Computed values

| compound | space group | system | theory | remark | result |
|---|---|---|---|---|---|
| Al3GaAs3Sb | No. 8 | [001]–[010] shear strain: +3% | DFT (LDA) | - | hole effective mass (harmonic mean over directions) 0.178 mₑ; E_strained − E_unstrained 2.791 meV atom⁻¹; tangential stress 1.252 GPa |
| ordered Ge0.5Si0.5O2 | No. 65 | - | DFT (r2SCAN) | - | E_f -2.37 eV per atom |
| hafnium germanate | No. 113 | -1.2% biaxial strain parallel to (001) | PBE0@PBE | - | calculated E_gap 5.26 eV |
| Hf2AlAgO6 | No. 123 | - | MACE-MPA-0 (machine-learned potential) | without LO-TO splitting | highest optical phonon frequency at Γ 802 cm⁻¹ |